DFT results

[r²SCAN with HSE06 band edges] W on a BeTe(001) substrate (remark: this method failed a lab check: a barrier's change between two contacts on one III–V crystal; this method failed a lab check: a barrier's change between two nitrides or other such compounds on Si or Ge): n-type barrier height = 2.29 eV, p-type barrier height = 0.122 eV
[r²SCAN+rVV10 with HSE06 band edges] Ir(111) on a BaSnO3(110) substrate, fit 3 (remark: this method failed a lab check: a barrier's change between two metals on one substrate): n-type barrier height = -0.0526 eV, p-type barrier height = 2.64 eV
[r²SCAN+rVV10] PbS(100)/PdSe2(001) interface: work of separation per unit area = 0.455 J/m^2, shortest film–substrate distance = 3.35 Å, interface dipole potential step ΔV = -0.414 eV
[HSE06+SOC] Si0.4375Ge0.5625/Si0.8125Ge0.1875 on Si0.75Ge0.25(001): conduction band offset ΔE_c (positive if lower in Si0.4375Ge0.5625) = -0.210 eV, valence band offset ΔE_v (positive if lower in Si0.8125Ge0.1875) = 0.363 eV, computed energy gap of Si0.4375Ge0.5625 = 0.854 eV, computed energy gap of Si0.8125Ge0.1875 = 1.01 eV